Computed values

crystal; system; theory; remark; In 3d XPS binding energy shift vs. the mean over In atoms in the defect-free film [eV]
amorphous InGaZnO4 (cooled at 3 K/ps); "In atom (with a share of the trapped electrons; neighbours O at 2.14, 2.19, 2.26 and 2.43 Å; nearest metal Ga at 2.67 Å; 2.54 Å from the defect) at interstitial H (charge -1; as a hydroxyl; nearest metals Ga at 2.4 Å, In at 2.5 Å, Zn at 2.6 Å, In at 2.6 Å and Ga at 3.5 Å)"; LAK ΔSCF on r²SCAN geometries; "not checked against measurements; a learned potential made the glass; metals trap two of the electrons, and in HSE06 such forms are almost never as stable as charge +1; includes a lasting rearrangement of the glass; without the cell's charged background, about 0.2 eV higher per unit of positive charge"; -0.06